Q: What does DFT-PBEsol give for the (110) surface of MgZrCo2 (Fm-3m) (4.3 Å film)?
A: The γ_surf is 1.82 J m-2.